With LC-ωPBE-D3(BJ)/SMD//B3LYP-D4, we obtain for cleavage of Si-O in Si(OH)3-OB(OH)2 (cluster model for borosilicate glass) by HF2⁻/NH4⁺ in aqueous media (microsolvated by 3 additional H2O, c(preassociated etchant) = 1 mol/L, associative path) (remark: this method missed its lab check) a ΔGPC relative to isolated reactants (T = 25 °C) of 10.4 kJ mol⁻¹. Calculations on the F⁻-assisted reaction Si(OSiH3)3-OH + H2O (aq, Si-O cleavage, SiO2 cluster model) (plus 3 explicit H2O, etchant conc. 1 M, proceeding associatively) with PBE0-D3(BJ)/SMD//B3LYP-D4 (remark: this method missed its lab check) yield a ΔGPC relative to isolated reactants (T = 25 °C) of 16.9 kJ mol⁻¹. Calculations on HF2⁻ attack on a Zr(OH)F2-OZr(OH)3 cluster representing ZrO2 with Zr–O bond rupture in aqueous medium (3 extra explicit H2O, [etchant] = 1 M, incoming ligand coordinates to the metal first) with LC-ωPBE-D3(BJ)/SMD//B3LYP-D4 (remark: this method missed its lab check; includes the metal's uptake of water; the metal may hold too few waters; forms with a further bridge, which can be much lower, were left out) yield a ΔGPC relative to isolated reactants (T = 25 °C) of -150.0 kJ mol⁻¹. With r2SCAN-D4/SMD//B3LYP-D4, we obtain for the aqueous oxidation of the Si-As bond of SiH2(OH)-AsH2 (a cluster model of arsenic-doped silicon) by H2O2 with F⁻ (3 more explicit waters, c(etchant) = 1 mol/L, etchant preassembled, oxidation in multiple steps) (remark: this method missed its lab check) a ΔGPC relative to isolated reactants (T = 25 °C) of -365.7 kJ mol⁻¹.